crystal  symmetry  case  theory  interatomic distance of the most elongated Mo-S neighbor pair at 0% strain in tension [Å]  interatomic distance of the most elongated Mo-S neighbor pair at 1% strain in tension [Å]  interatomic distance of the most elongated Mo-S neighbor pair at 2.5% strain in tension [Å]  interatomic distance of the most elongated Mo-S neighbor pair at 5% strain in tension [Å]  interatomic distance of the most elongated Mo-S neighbor pair at 7.5% strain in tension [Å]  interatomic distance of the most elongated Mo-S neighbor pair at 10% strain in tension [Å]
MoS2  P63/mmc  2H polytype, in tension along [10-10], other stresses relaxed  r2SCAN+rVV10  2.404  2.412  2.426  2.450  2.476  2.505